Q: What does r²SCAN+rVV10 give for TaMoSe2S2 (P-6m2)?
A: The quadrupole coupling size (S) is 5.33 MHz and the highest NQR line (S) is 2.67 MHz.

Task: estimate the r2SCAN result for Ti9InAl2 (P4/mmm).
Answer: quadrupole coupling size (Al) 1.08 MHz and highest NQR line (Al) 0.325 MHz

Q: What does r²SCAN+rVV10 give for Rb3K3MgBr8 (R-3m)?
A: The quadrupole coupling size (K) is 1.85 MHz, the highest NQR line (K) is 1.02 MHz, the field gradient Vzz (Mg) is -0.05 ×10²¹ V/m², the field gradient's asymmetry (Mg) is 0.00, the quadrupole coupling size (Mg) is 0.242 MHz and the highest NQR line (Mg) is 0.072 MHz.

Q: What does r2SCAN give for LaAuAl (Pnma)?
A: The quadrupole coupling size (Al) is 2.79 MHz and the highest NQR line (Al) is 0.792 MHz.

Task: estimate the r2SCAN result for BaIn2Ga4 (Immm).
Answer: quadrupole coupling size (In) 297 MHz and highest NQR line (In) 49.2 MHz

Q: What does r2SCAN give for EuSbO2I (Cmcm)?
A: The quadrupole coupling size (Sb) is 334 MHz, the highest NQR line (Sb) is 99.4 MHz, the field gradient Vzz (O) is 5.80 ×10²¹ V/m², the field gradient's asymmetry (O) is 0.78, the quadrupole coupling size (O) is 3.59 MHz and the highest NQR line (O) is 0.984 MHz.

Task: estimate the r²SCAN+rVV10 result for K3MoO(SH)S3 (Pmn21).
Answer: quadrupole coupling size (O) 0.363 MHz, highest NQR line (O) 0.101 MHz, field gradient Vzz (H) 2.20 ×10²¹ V/m², field gradient's asymmetry (H) 0.00, quadrupole coupling size (H) 0.152 MHz and highest NQR line (H) 0.114 MHz

Q: What does r2SCAN give for Na3LiZr2O6 (C2/m)?
A: The quadrupole coupling size (Zr) is 18.3 MHz and the highest NQR line (Zr) is 5.49 MHz.

Q: What does r2SCAN give for Mn2Pd5Zn (Pbam)?
A: The quadrupole coupling size (Zn) is 6.40 MHz and the highest NQR line (Zn) is 1.89 MHz.

Task: estimate the r2SCAN result for CuAu8Zn2 (C2/m).
Answer: quadrupole coupling size (Zn) 5.61 MHz and highest NQR line (Zn) 1.60 MHz

Q: What does r2SCAN give for CaScPt2Zn2 (P-3m1)?
A: The quadrupole coupling size (Zn) is 23.6 MHz and the highest NQR line (Zn) is 7.07 MHz.

Q: What does r2SCAN give for ScNi2Ga3 (P6/mmm)?
A: The quadrupole coupling size (Ni) is 5.48 MHz, the highest NQR line (Ni) is 2.74 MHz, the field gradient Vzz (Ga) is -7.94 ×10²¹ V/m², the field gradient's asymmetry (Ga) is 0.48, the quadrupole coupling size (Ga) is 32.8 MHz and the highest NQR line (Ga) is 17.0 MHz.